First-principles data

Task: estimate the RPBE result for a single Al adatom on Ru(0001), with a quarter layer of O in hcp hollows (2×2) (unreacted with the surface) (remark: the same calculation in r2SCAN+rVV10 missed its lab check).
Answer: adsorption energy relative to the isolated gas-phase atom (positive = exothermic) 3.34 eV

Q: What does r2SCAN-D4//PBE0-D3(BJ) give for the gas-phase reaction In(NHMe)3 → InH(NHMe)2 + HN=CH2 (remark: not checked against measurements)?
A: The ΔH_298K for the reaction is 97.8 kJ/mol.

Q: What does PBEsol on r2SCAN geometries give for Ag at an Ta site in a-Ta50N32O18 (mean over sites) (remark: not checked against measurements; a learned potential made the glass; some hops differ from the host atom's; sites were chosen for an easy hop of the host's atom)?
A: The binding energy to a neighboring Ta vacancy (positive = attractive) is 0.01 eV.

Q: What does r2SCAN+rVV10 give for a surface Ru atom (bonded to 6 Al and 4 Ru, and to F and Ta of the adsorbate; 0.1 Å above the adsorbate-free surface's top heavy atom; one of 2 alike) beside intact adsorbed TaF5 on bare (110) face of RuAl (coverage 1.00 per nm²)?
A: The min. Ru-Al bond distance is 2.55 angstrom, the longest Ru–Al bond length is 2.66 angstrom, the shortest Ru-Ru bond distance is 2.89 angstrom, the longest Ru–Ru bond is 3.11 angstrom, the substrate–adsorbate bond distance d(Ru–F) is 2.26 angstrom and the substrate–adsorbate bond distance d(Ru–Ta) is 2.71 angstrom.

Q: What does HSE06 ΔSCF on r2SCAN+rVV10 geometries give for a Si atom (bonded to H and 3 N) of intact adsorbed SiH(NMe2)3 on amorphous Al2O3 with 7.2 OH per nm² (coverage 0.90 per nm²) (remark: its lab check passed, but had no case like this; one small patch, and a learned potential made the glass; the surface is metastable, as it has a lower form)?
A: The Si 2p3/2 BE (vs. E_vac of the adsorbate-free surface, one-point calibration to experiment) is 107.13 eV.

Task: estimate the transition-state theory on optB88-vdW//r2SCAN+rVV10 result for trichloro(cyclopentadienyl)hafnium adsorbed on a full inhibitor layer of butanethiol (bound by BuSH → C4H9* + S* + ½ H2; 2.7 per nm²), less one molecule per cell, on W(110) (clean surface) (1.48 nm² cell) (remark: not checked against measurements; with estimated vibrations).
Answer: activation energy of non-dissociative desorption at 250 °C (Arrhenius) 1.56 eV, log10 of the first-order rate constant for molecular desorption in s⁻¹ at 150 °C 0.1, log10 of the first-order rate constant for molecular desorption in s⁻¹ at 250 °C 3.7 and log10 of the first-order rate constant for molecular desorption in s⁻¹ at 350 °C 6.1

Q: What does ωB97M-V/C-PCM//B3LYP-D4 give for Si–Ge bond scission in aqueous Si(GeH3)(OH)2-GeH3, a molecular model of SiGe, by H2O with the aid of HF (3 further explicit waters, etchant at 1 mol/L, direct path with no adduct) (remark: this method missed its lab check)?
A: The ΔG(separated reactants → reactant complex) at 25 °C is 22.4 kJ/mol, the ΔG(separated reactants → TS1) at 25 °C for Si–Ge cleavage with Si–O formation and H transfer is 90.3 kJ/mol, the Gibbs free energy of the intermediate (bond cleaved, new group on the central atom) relative to the separated reactants at 25 °C is 81.5 kJ/mol and the Gibbs free energy change from the separated reactants to the product complex at 25 °C is -68.0 kJ/mol.

Q: What does PBEsol on HSE06 geometries give for Ti_Ga in gallium nitride (charge 0, spin 1/2, about Cs symmetry, nucleus: Ga with 4 N at 1.94 to 1.96 Å, 3.23 Å from the atom with the most spin, mean of 2 alike) (remark: the sign means little, as η is near 1)?
A: The e²qQ/h for ⁶⁹Ga is 2.47 MHz.

Task: estimate the ωB97M-V/SMD//B3LYP-D4 result for the second transition state in the aqueous cleavage of the Si-N bond of Si(NH2)2F-NH2 (a cluster model of silicon nitride) by HF with H3O⁺ (3 further explicit waters, etchant at 1 mol/L, its parts already together, associative path; at this point: Si-O forms).
Answer: WBI of the Si–N bond to the leaving group 0.49, partial charge on the central Si from IAO population analysis 1.88 e, net atomic charge of the leaving N from IAO population analysis -0.77 e and WBI of the forming Si–O bond 0.13

Q: What does optB88-vdW//rev-vdW-DF2 give for the reaction Ni(EtCp)* → Ni(cyclo[C(CHCH3)CHCHCHCH])* + H* on Ni(111) (remark: the same calculation in rev-vdW-DF2 missed its lab check)?
A: The activation barrier relative to the adsorbed reactant is 0.84 eV.

Q: What does optB88-vdW//rev-vdW-DF2 give for CH2C* → CHC* + H* on the Si-terminated Mo5Si3(110) surface (remark: not checked against measurements)?
A: The energy of reaction with all species adsorbed separately is 0.32 eV.

Q: What does B2GP-PLYP-D3(BJ)//ωB97X-D3(BJ) give for the gas-phase dissociative ionization e⁻ + AlMe(PH3) → Al(PH3)⁺ + CH3 + 2 e⁻ (remark: not checked against measurements)?
A: The 0 K thermochemical limit for the reaction is 8.09 eV.

Q: What does B2GP-PLYP-D3(BJ)//ωB97X-D3(BJ) give for the gas-phase dissociative electron attachment e⁻ + IrCp(CO)(CNMe) → Ir(CO)(CNMe)⁻ + Cp (CNMe: methyl isocyanide) (remark: not checked against measurements)?
A: The 0 K thermochemical limit for the reaction is 2.32 eV.

Task: estimate the r2SCAN+rVV10 result for an isolated Cu adatom on a 1T-PtSe2 monolayer (remark: may depend on the cell and k-mesh).
Answer: nearest Se neighbor distance at the minimum-energy binding site 2.39 angstrom, perpendicular height over the clean surface's highest atom, in the most favorable site 1.23 angstrom, Bader charge at the preferred adsorption site 0.40 e and unsigned Hirshfeld spin moment of the adatom in its ground-state adsorption site 0.05 μ_B

Task: estimate the r2SCAN with HSE06 band edges + a hydrogenic model with r2SCAN's band mass result for Si on O's site in cubic SrTiO3 in Pm-3m (remark: the perfect host is probably unstable at 0 K; a charge may not be stable; the host's gap is unsure).
Answer: (2+/1+) level relative to the valence band maximum 3.33 eV and (2+/1+) level's depth below the conduction band minimum 0.00 eV

Task: estimate the r2SCAN result for an O atom (bonded to 1 In and 3 Zn; 3.63 Å from the defect) at interstitial H (charge +1; as a hydroxyl; nearest metals Ga at 2.4 Å, Ga at 2.5 Å, In at 2.5 Å, In at 2.6 Å and Zn at 3.3 Å) in amorphous InGaZnO4 (remark: such values missed their lab check; a learned potential made the glass).
Answer: ¹⁷O quadrupolar coupling constant C_Q 1.91 MHz and asymmetry parameter of the nuclear quadrupole interaction 0.65

Task: estimate the rev-vdW-DF2 result for CH3CH2CH2CH/C54-TiSi2(111) (Si-terminated).
Answer: sum of net atomic Bader charges over the adsorbate -1.31 e, adsorption-induced work function shift Δφ for a surface area of 1.36 nm² per adsorbate -0.33 eV and highest-frequency harmonic mode of the adsorbate 3001 cm-1

Q: What does LAK on r2SCAN geometries give for an In atom (bonded to 5 O at 2.13 to 2.22 Å) in a-InGaZnO (In:Ga:Zn = 2:1:1) (defect-free, quenched sample 7) (remark: such values missed their lab check, which had only other elements; a learned potential made the glass)?
A: The ¹¹⁵In quadrupolar coupling constant C_Q is 267 MHz.

Task: estimate the r2SCAN result for Al0.75Sc0.25N (wurtzite), La content 8.33% of cation sites ((0001) film at -3% biaxial strain, one quasi-random Al32Sc12La4N48 cell) (remark: the same calculation in r2SCAN+rVV10 missed its lab check).
Answer: square of the thickness-mode electromechanical coupling factor k_t 7.4 %

Q: What does PBEsol give for Mg and Ta co-doped wurtzite AlN (25% and 12.5% of cation sites, respectively) ((0001) film at +1% biaxial strain, one quasi-random Al30Mg12Ta6N48 cell) (remark: not checked against measurements)?
A: The lattice parameter a is 3.259 angstrom and the cell length c is 4.996 angstrom.

Task: estimate the HSE06 result for Hg_C in carbon in Fd-3m, no. 227 (net spin 1 μB at charge -1 and 0 μB at charge -2).
Answer: offset ΔQ of the potential energy curve minima for charge states -1 and -2 0.86 amu^½ Å and largest single-atom relaxation between charge states -1 and -2 0.05 angstrom

Q: What does ωB97M-V/C-PCM//B3LYP-D4 give for the Si–H bond-breaking reaction of Si(GeH3)3–H, a cluster model for SiGe, with OH⁻(aq) (3 further explicit waters, etchant at 1 mol/L, associative path) (remark: this method missed its lab check)?
A: The ΔG(separated reactants → reactant complex) at 25 °C is 41.9 kJ/mol, the activation free energy from the separated reactants to the first transition state (Si–O bond formation) at 25 °C is 46.0 kJ/mol, the ΔG of the first intermediate (adduct) vs. separated reactants at 25 °C is 15.7 kJ/mol, the G_rel(TS2) at 25 °C (Si–H bond rupture, isolated reactants = 0) is 74.6 kJ/mol, the Gibbs free energy of the second intermediate (bond cleaved, new group on the central atom) relative to the separated reactants at 25 °C is 63.3 kJ/mol and the Gibbs free energy change from the separated reactants to the product complex at 25 °C is -61.4 kJ/mol.

Q: What does harmonic transition-state theory on RPBE//rev-vdW-DF2 give for the reaction Al(C2H5)(Cp)* → Al(Cp)* + C2H5* on Al/Sc-terminated Al3Sc(111)?
A: The 200 °C forward rate constant, log10(k/s⁻¹) is 5.7, the 300 °C forward rate constant, log10(k/s⁻¹) is 6.8, the 400 °C forward rate constant, log10(k/s⁻¹) is 7.6 and the log10 of the reverse rate constant in s⁻¹ at 300 °C, per site at unit coverages is 4.4.

Q: What does HSE06 ΔSCF on r2SCAN+rVV10 geometries give for an O atom (in C9H21O3Ti; bonded to C and Ti) of the adsorbed product of the step O-H* + Ti(OiPr)4 → O-Ti(OiPr)3* + iPrOH on (-111)-oriented monoclinic HfO2 after surface hydroxylation (2.3 × 10¹⁴ terminal and 2.3 × 10¹⁴ bridging OH groups/cm²) (coverage 0.76 per nm²) (remark: its lab check passed, but had no case like this; the product may have lower forms)?
A: The O 1s BE (vs. E_vac of the adsorbate-free surface, one-point calibration to experiment) is 536.26 eV and the O 1s core-level shift with respect to the substrate line is 1.06 eV.